Computed values

[DFT-HSE06] tetragonal NiRh2YB in No. 123: density of states within about 0.2 eV of the Fermi level = 0.051 states/eV per atom
[BLYP] monoclinic InHf in No. 11: density of states within about 0.2 eV of the Fermi level = 0.822 states/eV per atom, mean Fermi velocity = 3.992 10⁵ m/s
[DFT-HSE06] IrSb in P63/mmc, +3.6% uniaxial strain along [1-100], other dimensions held: density of states within about 0.2 eV of the Fermi level = 0.371 states/eV per atom, mean Fermi velocity = 9.554 10⁵ m/s, energy relative to the unstrained cell = 20.87 meV/atom, uniaxial stress, positive in tension = 9.090 GPa
[r2SCAN+rVV10] Mg4LaY in F-43m: density of states within about 0.2 eV of the Fermi level = 0.926 states/eV per atom
[PBEsol+SOC] cubic GaCoFeV in No. 216, biaxially strained by +1.6% in the (001) plane: density of states within about 0.2 eV of the Fermi level = 0.785 states/eV per atom, largest spin moment on one atom = 0.556 μB, largest orbital moment on one atom, in size = 0.013 μB
[r2SCAN+rVV10] Ge9C in R3m, +0.8% uniaxial strain along [0001]: density of states within about 0.2 eV of the Fermi level = 0.063 states/eV per atom, energy relative to the unstrained cell = 0.735 meV/atom, uniaxial stress, positive in tension = 1.417 GPa
[DFT-r2SCAN] tetragonal ZnIr2Zr in No. 123, biaxially strained by -0.75% in the (110) plane: density of states within about 0.2 eV of the Fermi level = 0.212 states/eV per atom, mean Fermi velocity = 5.937 10⁵ m/s, energy relative to the unstrained cell = 2.328 meV/atom, mean in-plane stress, positive in tension = -3.125 GPa
[DFT-HSE06] La3Zn2Si in Cmmm, on the lattice of La3Zn2Ga: density of states within about 0.2 eV of the Fermi level = 0.684 states/eV per atom
[DFT-HSE06] monoclinic Pb5C4Ge in No. 8: density of states within about 0.2 eV of the Fermi level = 0.100 states/eV per atom
[DFT (LDA)] cubic RuAg2Br6 in No. 225 (remark: not the ground state): density of states within about 0.2 eV of the Fermi level = 0.723 states/eV per atom, spin polarisation near the Fermi level = -18.65 %, largest spin moment on one atom = 0.795 μB
[DFT-PBEsol] NiSi2 in Fm-3m, +2.25% biaxial strain in the (110) plane: density of states within about 0.2 eV of the Fermi level = 0.312 states/eV per atom, mean Fermi velocity = 6.486 10⁵ m/s, energy relative to the unstrained cell = 9.511 meV/atom, mean in-plane stress, positive in tension = 5.233 GPa
[SCAN] tetragonal SnSi2 in No. 141, lattice fixed to that of GeSi2: density of states within about 0.2 eV of the Fermi level = 0.020 states/eV per atom
[DFT-HSE06] LiBa2TiO6 in Fm-3m, on the lattice of LiBa2RuO6: density of states within about 0.2 eV of the Fermi level = 0.421 states/eV per atom, spin polarisation near the Fermi level = -100 %, largest spin moment on one atom = 0.534 μB
[DFT-PBEsol] trigonal Ga2ZnCu2Mg in No. 164, lattice fixed to that of MgIr2ZnGa2: density of states within about 0.2 eV of the Fermi level = 0.275 states/eV per atom, Drude plasma energy (mean over directions) = 7.391 eV, Drude plasma energy (in the basal plane) = 7.089 eV, Drude plasma energy (along c) = 7.961 eV, resistivity times mean free path, ρλ (mean over directions) = 9.741 10⁻¹⁶ Ω m², resistivity times mean free path, ρλ (in the basal plane) = 10.41 10⁻¹⁶ Ω m²
[DFT (LDA)] monoclinic TiSn2Se4S2 in No. 12: density of states within about 0.2 eV of the Fermi level = 0.231 states/eV per atom
[SCAN] Mg2RuGa in Imm2: density of states within about 0.2 eV of the Fermi level = 0.225 states/eV per atom, mean Fermi velocity = 5.782 10⁵ m/s
[DFT-PBEsol] tetragonal PdPt3Y4 in No. 123: density of states within about 0.2 eV of the Fermi level = 0.577 states/eV per atom, shear modulus (Hill average) = 39.12 GPa, Young's modulus (Hill average) = 105.6 GPa, elastic constant C11 = 171.4 GPa, elastic constant C12 = 88.59 GPa, elastic constant C13 = 91.32 GPa
[optB88-vdW] rhombohedral V2MoS6 in No. 148, lattice fixed to that of MoSn2S6: density of states within about 0.2 eV of the Fermi level = 0.712 states/eV per atom, spin polarisation near the Fermi level = 99.64 %, largest spin moment on one atom = 1.703 μB
[r2SCAN+SOC] orthorhombic Ga2AlMo3Sb3 in No. 42, biaxially strained by -1.6% in the (100) plane: density of states within about 0.2 eV of the Fermi level = 0.098 states/eV per atom, energy relative to the unstrained cell = 10.81 meV/atom, mean in-plane stress, positive in tension = -6.587 GPa
[DFT-HSE06] tetragonal Al5RuTaTi in No. 123: density of states within about 0.2 eV of the Fermi level = 0.520 states/eV per atom
[HSE06+D3(BJ)] ZrHf2SSe5 in P3m1, on the lattice of ZrPt2SSe5: density of states within about 0.2 eV of the Fermi level = 0.076 states/eV per atom
[WC] TiAl3-type Pd3V, +4.5% [100]/[001] shear strain: density of states within about 0.2 eV of the Fermi level = 0.847 states/eV per atom, mean Fermi velocity = 2.846 10⁵ m/s, spin polarisation near the Fermi level = 29.86 %, largest spin moment on one atom = 0.495 μB
[DFT (LDA)] tetragonal Ga4YSr in No. 119: density of states within about 0.2 eV of the Fermi level = 0.593 states/eV per atom
[HISS] orthorhombic PdZnTi4 in No. 65 (remark: doubtful: the average over energy may be far from the value at the Fermi level itself, and can even change the other way): density of states within about 0.2 eV of the Fermi level = 0.328 states/eV per atom